| compound | space group | theory | cell volume per atom [Å3/atom] |
|---|---|---|---|
| Zn2GaMg | C2/m | HSE | 17 |